{"compound": "(010) monoclinic Li2NbO3 surface", "space_group": "No. 12", "system": "13.2-Å-thick slab", "method": "HSE12+SOC", "remark": "doubtful: it includes the strain energy of another functional's geometry", "surface energy per unit area [J/m^2]": 1.7}